Computed values

We ran rMS-RPBEl on CoPd2 [Immm] and found that its total magnetic moment per atom is 0.91 Bohr magnetons per atom.